Simulation summary

| compound | system | functional | remark | quadrupole coupling C_Q of ⁷¹Ga [MHz] | field-gradient asymmetry η |
|---|---|---|---|---|---|
| a-InGaZnO4 cooled at a rate of 270 × 10¹² K/s | Ga atom (bonded to 4 O at 1.85 to 1.91 Å), defect-free, quenched sample 5 | r²SCAN | such values missed their lab check; a learned potential made the glass | 13.6 | 0.82 |